Calculated properties

amorphous Al₂O₃ with 7.2×10¹⁴ OH/cm², tetrakis(dimethylamido)titanium adsorbed, supercell area 1.11 nm², p_gas = 10 Pa | transition-state theory on rev-vdW-DF2//r2SCAN+rVV10 (remark: not checked against measurements; one patch of a glass that a learned potential made; the slab has a lower form) | log10 of the equilibrium site occupancy (fraction of sites) by the intact molecule at 250 °C, neglecting reactions -6.8
W(110) (clean surface), tetrakis(dimethylamido)hafnium adsorbed on a full inhibitor layer of butyl(dimethylamino)dimethylsilane (bound by SiMe2(nBu)(NMe2) → SiC8H20N* + ½ H2; 2.0 per nm²), less one molecule per cell,, supercell area 1.48 nm², p_gas = 10 Pa | transition-state theory on optB88-vdW//r2SCAN+rVV10 (remark: not checked against measurements; with estimated vibrations) | log10 of the equilibrium site occupancy (fraction of sites) by the intact molecule at 250 °C, neglecting reactions -6.1
methylated amorphous SiO2 (a model of SiOCH), with 2.8 Si-CH3 and 1.4 OH per nm², hexanethiol adsorbed, 1.45 nm² cell, gas at 10 Pa | transition-state theory on ωB97M-V//r2SCAN+rVV10 (remark: not checked against measurements; one patch of a glass that a learned potential made; the slab may have a lower form) | log10 of the equilibrium site occupancy (fraction of sites) by the intact molecule at 250 °C, neglecting reactions -5.6
bare Ru(0001), RuO4 adsorbed on a full inhibitor layer of ethanol (bound by EtOH → C2H5O* + ½ H2; 5.7 per nm²), less one molecule per cell,, 1.57 nm² cell, gas at 10 Pa | transition-state theory on r2SCAN+rVV10 (remark: not checked against measurements; the adsorbed precursor is ionized, so this holds only at about one per cell; with estimated vibrations) | log10 of the equilibrium site occupancy (fraction of sites) by the intact molecule at 250 °C, neglecting reactions -1.3
a-Si₃N₄ (4.3 NH₂/nm², 4.3 NH/nm²) after the reaction N-H* + MoO₂Br₂ → N-MoO₂Br* + HBr, H2 adsorbed, supercell area 1.16 nm², p_gas = 10 Pa | transition-state theory on rev-vdW-DF2//r2SCAN+rVV10 (remark: not checked against measurements; one patch of a glass that a learned potential made; the precursor's own reaction is doubtful; the slab has a lower form) | log10 of the equilibrium site occupancy (fraction of sites) by the intact molecule at 250 °C, neglecting reactions -7.5
amorphous HfO₂ with 6.7×10¹⁴ OH/cm², (cyclopentadienyl)tris(dimethylamido)hafnium adsorbed on a full inhibitor layer of pyrrole (bound by pyrrole + OH* → C4H4N* + H2O; 3.3 per nm²), supercell area 1.19 nm², p_gas = 10 Pa | transition-state theory on HSE06-D3(BJ)//r2SCAN+rVV10 (remark: not checked against measurements; one patch of a glass that a learned potential made; with estimated vibrations) | log10 of the equilibrium site occupancy (fraction of sites) by the intact molecule at 250 °C, neglecting reactions -5.4